crystal	case	method	remark	result
amorphous Ga-Zn oxide (Ga:Zn = 1:5)	Ga atom (bonded to 4 O; 2.80 Å from the defect) at interstitial H (charge +1; as a hydroxyl; nearest metals Zn at 2.4 Å, Zn at 2.5 Å, Zn at 2.6 Å, Zn at 2.6 Å and Ga at 2.8 Å)	LAK on r2SCAN geometries	such values missed their lab check; a learned potential made the glass	C_Q (e²qQ/h) of ⁷¹Ga -14.5 MHz
amorphous gallium zinc oxide with an atomic Ga:Zn ratio of 5:1	Ga atom (bonded to 4 O and 1 H; to 5 O without the defect; 2.02 Å from the defect) at an O vacancy holding one H (charge +1; as H on metal; the missing O was bonded to 3 Ga; nearest metals Ga at 1.9 Å, Ga at 2.0 Å, Ga at 2.1 Å, Ga at 3.0 Å and Ga at 3.5 Å)	LAK on r2SCAN geometries	such values missed their lab check; a learned potential made the glass	C_Q (e²qQ/h) of ⁷¹Ga -21.1 MHz
amorphous In-Ga oxide (In:Ga = 1:2)	Ga atom (bonded to 5 O; to 6 O without the defect; 2.01 Å from the defect) at an O vacancy (charge +2; the missing O was bonded to 2 In and 1 Ga; nearest metals Ga at 2.0 Å, In at 2.1 Å, In at 2.5 Å, In at 3.0 Å and In at 3.2 Å)	r²SCAN	such values missed their lab check; a learned potential made the glass; the sign means little, as η is near 1	C_Q (e²qQ/h) of ⁷¹Ga 16.8 MHz; ηQ 0.99
amorphous Ga2O3	Ga atom (bonded to 5 O at 1.89 to 2.16 Å) (the lower in coupling of 2 such), defect-free, quenched sample 6	r²SCAN	such values missed their lab check; a learned potential made the glass	C_Q (e²qQ/h) of ⁷¹Ga -17.5 MHz; ηQ 0.57
amorphous gallium zinc oxide with an atomic Ga:Zn ratio of 1:1	Ga atom (with a share of the trapped electrons; neighbours O at 1.84, 1.89 and 1.94 Å; nearest metal Ga at 2.47 Å; 4.33 Å from the defect) at interstitial H (charge -1; as a hydroxyl; nearest metals Zn at 2.4 Å, Zn at 2.5 Å, Ga at 2.6 Å, Zn at 2.7 Å and Ga at 2.9 Å)	r²SCAN	such values missed their lab check; a learned potential made the glass; metals trap two of the electrons	C_Q (e²qQ/h) of ⁷¹Ga 24.5 MHz; ηQ 0.58
amorphous indium gallium oxide with an atomic In:Ga ratio of 1:1	Ga atom (bonded to 5 O at 1.82 to 2.17 Å), defect-free, melt-quenched sample 5	r²SCAN	such values missed their lab check; a learned potential made the glass	C_Q (e²qQ/h) of ⁷¹Ga -31.5 MHz; ηQ 0.67
a-InGaZnO (In:Ga:Zn = 2:3:1)	Ga atom (bonded to 4 O; 3.17 Å from the defect) at an O vacancy (charge +2; the missing O was bonded to 2 Ga and 1 Zn; nearest metals Ga at 2.0 Å, Zn at 2.1 Å, Zn at 2.7 Å, Ga at 3.2 Å and Ga at 3.2 Å)	HSE06 on r2SCAN geometries	such values missed their lab check; a learned potential made the glass; includes a lasting rearrangement of the glass	C_Q (e²qQ/h) of ⁷¹Ga 17.2 MHz
a-InGaZnO (In:Ga:Zn = 3:1:1)	Ga atom (bonded to 4 O; 3.51 Å from the defect) at an O vacancy (charge +2; the missing O was bonded to 2 In and 1 Ga; nearest metals Ga at 1.8 Å, In at 2.0 Å, In at 2.5 Å, In at 3.4 Å and Zn at 3.5 Å)	r²SCAN	such values missed their lab check; a learned potential made the glass; includes a lasting rearrangement of the glass	C_Q (e²qQ/h) of ⁷¹Ga -16.5 MHz; ηQ 0.60
a-InGaZnO (In:Ga:Zn = 3:2:1)	Ga atom (bonded to 5 O; 3.77 Å from the defect) at interstitial H (charge -1; as H on metal; nearest metals In at 1.8 Å, Ga at 2.5 Å, Zn at 2.7 Å, In at 3.0 Å and Ga at 3.1 Å)	HSE06 on r2SCAN geometries	such values missed their lab check; a learned potential made the glass; usually not the lowest form at this charge	C_Q (e²qQ/h) of ⁷¹Ga -19.5 MHz
amorphous In-Ga-Zn oxide (In:Ga:Zn = 2:1:2)	Ga atom (bonded to 4 O; 2.80 Å from the defect) at an O vacancy (charge +2; the missing O was bonded to 1 In, 1 Ga and 1 Zn; nearest metals Zn at 2.7 Å, Zn at 2.7 Å, Ga at 2.8 Å, In at 3.1 Å and Ga at 3.6 Å)	r²SCAN	such values missed their lab check; a learned potential made the glass; includes a lasting rearrangement of the glass; the sign means little, as η is near 1	C_Q (e²qQ/h) of ⁷¹Ga -25.5 MHz; ηQ 0.94
amorphous In-Ga oxide (In:Ga = 1:5)	Ga atom (bonded to 5 O; 3.57 Å from the defect) at an O vacancy (charge +2; the missing O was bonded to 1 In and 2 Ga; nearest metals Ga at 2.5 Å, In at 2.7 Å, In at 3.4 Å, Ga at 3.6 Å and Ga at 3.7 Å)	HSE06 on r2SCAN geometries	such values missed their lab check; a learned potential made the glass; includes a lasting rearrangement of the glass	C_Q (e²qQ/h) of ⁷¹Ga 11.3 MHz
a-InGaZnO (In:Ga:Zn = 1:4:1)	Ga atom (bonded to 4 O; 3.38 Å from the defect) at interstitial H (charge -1; as a hydroxyl; nearest metals Ga at 2.4 Å, In at 2.7 Å, Ga at 3.0 Å, Ga at 3.3 Å and Ga at 3.4 Å)	HSE06 on r2SCAN geometries	such values missed their lab check; a learned potential made the glass; metals trap two of the electrons, and in HSE06 such forms are almost never as stable as charge +1; includes a lasting rearrangement of the glass	C_Q (e²qQ/h) of ⁷¹Ga 32.4 MHz
amorphous gallium zinc oxide with an atomic Ga:Zn ratio of 2:1	Ga atom (bonded to 4 O; 2.99 Å from the defect) at an O vacancy holding one H (charge -1; as H on metal; the missing O was bonded to 2 Ga and 1 Zn; nearest metals Zn at 1.8 Å, Ga at 1.8 Å, Ga at 2.4 Å, Ga at 3.0 Å and Ga at 3.2 Å)	LAK on r2SCAN geometries	such values missed their lab check; a learned potential made the glass; it may ionize in a larger cell; metals trap two of the electrons	C_Q (e²qQ/h) of ⁷¹Ga 13.8 MHz
a-InGaZnO (In:Ga:Zn = 10:1:1)	Ga atom (neighbours O at 1.80, 1.87, 1.87 and 1.88 Å; nearest metal In at 3.09 Å; 2.67 Å from the defect) at interstitial H (charge +1; as a hydroxyl; nearest metals In at 2.6 Å, Ga at 2.7 Å, In at 2.7 Å, In at 3.3 Å and In at 3.4 Å)	LAK on r2SCAN geometries	such values missed their lab check; a learned potential made the glass; includes a lasting rearrangement of the glass	C_Q (e²qQ/h) of ⁷¹Ga 23.6 MHz; ηQ 0.83
amorphous In-Ga-Zn oxide (In:Ga:Zn = 2:1:3)	Ga atom (bonded to 4 O; 2.07 Å from the defect) at an O vacancy (charge +2; the missing O was bonded to 2 Ga and 2 Zn; nearest metals Ga at 2.1 Å, Zn at 2.2 Å, Zn at 2.4 Å, Ga at 2.4 Å and Zn at 3.2 Å)	r²SCAN	such values missed their lab check; a learned potential made the glass	C_Q (e²qQ/h) of ⁷¹Ga 32.3 MHz; ηQ 0.63
a-InGaZnO (In:Ga:Zn = 1:3:6)	Ga atom (bonded to 4 O; 2.93 Å from the defect) at an O vacancy holding one H (charge +1; as H on metal; the missing O was bonded to 1 Ga and 3 Zn; nearest metals Zn at 1.8 Å, Zn at 1.8 Å, Zn at 2.7 Å, Zn at 2.9 Å and Ga at 2.9 Å)	HSE06 on r2SCAN geometries	such values missed their lab check; a learned potential made the glass; includes a lasting rearrangement of the glass	C_Q (e²qQ/h) of ⁷¹Ga -16.8 MHz
amorphous In-Ga oxide (In:Ga = 2:1)	Ga atom (bonded to 4 O; 2.97 Å from the defect) at an O vacancy holding two H (charge 0; as two H on metals; the missing O was bonded to 4 In; nearest metals In at 2.2 Å, In at 2.2 Å, In at 2.3 Å, In at 2.4 Å and Ga at 3.7 Å)	LAK on r2SCAN geometries	such values missed their lab check; a learned potential made the glass	C_Q (e²qQ/h) of ⁷¹Ga 14.1 MHz
a-InGaZnO (In:Ga:Zn = 1:3:2)	Ga atom (bonded to 5 O at 1.87 to 2.07 Å), defect-free, melt-quenched sample 8	r²SCAN	such values missed their lab check; a learned potential made the glass	C_Q (e²qQ/h) of ⁷¹Ga 11.5 MHz; ηQ 0.46
a-InGaZnO (In:Ga:Zn = 2:1:1)	Ga atom (bonded to 4 O; 3.73 Å from the defect) at an O vacancy holding one H (charge -1; as H on metal; the missing O was bonded to 3 In and 1 Zn; nearest metals Zn at 1.7 Å, In at 1.9 Å, In at 2.0 Å, In at 2.4 Å and Ga at 3.7 Å)	LAK on r2SCAN geometries	such values missed their lab check; a learned potential made the glass; it may ionize in a larger cell; metals trap two of the electrons, and in HSE06 such forms are almost never as stable as charge +1	C_Q (e²qQ/h) of ⁷¹Ga -9.9 MHz
a-InGaZnO (In:Ga:Zn = 5:1:6)	Ga atom (bonded to 4 O; 3.65 Å from the defect) at interstitial H (charge -1; as H on metal; nearest metals Zn at 1.6 Å, Zn at 1.7 Å, In at 3.1 Å, In at 3.4 Å and Zn at 3.4 Å)	HSE06 on r2SCAN geometries	such values missed their lab check; a learned potential made the glass; usually not the lowest form at this charge; includes a lasting rearrangement of the glass	C_Q (e²qQ/h) of ⁷¹Ga -9.8 MHz
a-InGaZnO (In:Ga:Zn = 4:1:1)	Ga atom (bonded to 4 O; 3.37 Å from the defect) at an O vacancy (charge 0; the missing O was bonded to 4 In; nearest metals In at 2.0 Å, In at 2.1 Å, In at 2.5 Å, In at 2.7 Å and Ga at 3.4 Å)	r²SCAN	such values missed their lab check; a learned potential made the glass	C_Q (e²qQ/h) of ⁷¹Ga 12.1 MHz; ηQ 0.62
a-InGaZnO (In:Ga:Zn = 1:2:1)	Ga atom (with a share of the trapped electrons; neighbours O at 1.82, 1.88 and 1.97 Å; nearest metal Ga at 2.44 Å; 1.87 Å from the defect) at an O vacancy (charge 0; the missing O was bonded to 2 Ga and 1 Zn; nearest metals Ga at 1.6 Å, Ga at 1.9 Å, Zn at 2.6 Å, Ga at 3.0 Å and Ga at 3.1 Å)	LAK on r2SCAN geometries	such values missed their lab check; a learned potential made the glass; the sign means little, as η is near 1	C_Q (e²qQ/h) of ⁷¹Ga -22.8 MHz; ηQ 0.85